First-principles data

Within DFT-r2SCAN, the barium ruthenium tantalum oxide Ba4Ru3TaO12 (R-3m, no. 166) is found to have an average volume of barium atoms by Bader partitioning of 21.9 Å^3, an average volume of ruthenium atoms by Bader partitioning of 10.7 Å^3, an average volume of tantalum atoms by Bader partitioning of 8.9 Å^3 and an average volume of oxygen atoms by Bader partitioning of 12.3 Å^3. TiAuZn intermetallic (P6_3/mmc, no. 194) was studied in DFT-r2SCAN, where its electronic density of states at the Fermi level N(E_F) equals 0.52 per eV per atom.